Computed values

rev-vdW-DF2//r²SCAN+rVV10 predicts that the reaction MoCl5 → MoCl4* + Cl* at a full inhibitor layer of pentanenitrile (bound by BuCN → C5H8N* + ½ H2; 2.8 per nm²), less one molecule per cell, on TiN(100) (clean surface) (simulation cell cross-section 1.78 nm²) (remark: not checked against measurements; its electronic state is in doubt) has a ΔE$_{rxn}$ (separated reactants → adsorbed products) of -4.97 eV.
rev-vdW-DF2//r²SCAN+rVV10 gives the reaction Ru(EtCp)2 → C14H17Ru* + H* (by C-H scission, on the surface's metal atoms; Ru(EtCp)2 = bis(ethylcyclopentadienyl)ruthenium) on bare tetragonal W2N(001), of the β-Mo2N type (1.46 nm² cell) (remark: not checked against measurements; its electronic state is in doubt; the slab has a lower form) a reaction energy with the products still adsorbed and the surface annealed, referenced to the separated reactants of -4.03 eV.
rev-vdW-DF2//r²SCAN+rVV10 gives the reaction Hf(NMe2)4 → Hf(NMe2)3* + NMe2* (Hf(NMe2)4 = tetrakis(dimethylamido)hafnium) at a full inhibitor layer of diethyl disulfide (bound by Et2S2 → 2 C2H5S*; 2.7 per nm²) on pristine W(110) (simulation cell cross-section 1.48 nm²) (remark: not checked against measurements; a product has no bond to the surface, and might desorb; includes a rearrangement of the surface; the inhibitors move aside, over an unknown barrier) a ΔE$_{rxn}$ (separated reactants → adsorbed products) of 0.25 eV.
rev-vdW-DF2//r²SCAN+rVV10 gives the reaction Ge-H* + SnCl4 → Ge-SnCl3* + HCl on dimerized Ge(100)-(2×1) surface saturated with one H atom per dimer atom (simulation cell cross-section 1.28 nm²) (remark: not checked against measurements) a ΔE$_{rxn}$ (separated reactants → adsorbed products) of -0.83 eV and a desorption energy of the gaseous by-product of 0.20 eV.
optB88-vdW//r²SCAN+rVV10 gives the reaction Ru(cymene)(chd·H)* + H2 → RuH(cymene)* + chd·H2 on Si(100)-(2×1), with one H on each dimer atom, carrying the product of Si-H* + Ru(cymene)(chd) → Si-Ru(cymene)(chd·H)* (simulation cell cross-section 1.18 nm²) (remark: not checked against measurements; the precursor's own reaction is doubtful) an overall energy change of reaction from isolated reactants to isolated products of -0.20 eV.
optB88-vdW//r²SCAN+rVV10 gives the reaction [C6H5O3P]H* + HfCl4 → [C6H5O3P]HfCl3* + HCl at a full inhibitor layer of phenylphosphonic acid (bound by PhPO3H2 + OH* → PC6H6O3* + H2O; 3.4 per nm²) on non-crystalline SiO$_{2}$ with 4.1 surface OH groups per square nanometer (simulation cell cross-section 1.45 nm²) (remark: not checked against measurements; a chelated product may be lower; one patch of a glass that a learned potential made; the slab has a lower form) an overall energy change of reaction from isolated reactants to isolated products of 0.14 eV.
rev-vdW-DF2//r²SCAN+rVV10 gives the reaction MoOCl4 → MoCl4* + O* on pristine Ru(10-10) (simulation cell cross-section 0.92 nm²) (remark: not checked against measurements; its electronic state is in doubt; r2SCAN+rVV10's magnetism here may be an artefact) a reaction energy with the products still adsorbed and the surface annealed, referenced to the separated reactants of -6.27 eV.
r²SCAN+rVV10 gives the reaction [C4H9S]* + MoCl5 → Cl* + [C4H9S]MoCl4 at a full inhibitor layer of butanethiol (bound by BuSH + F* → C4H9S* + HF; 4.2 per nm²), less one molecule per cell, on amorphous HfO2 with 6.7 F per nm² (1.19 nm² cell) (remark: not checked against measurements; one patch of a glass that a learned potential made; the slab has a lower form) a ΔE$_{rxn}$ (separated reactants → adsorbed products) of -1.24 eV and an overall energy change of reaction from isolated reactants to isolated products of -0.21 eV.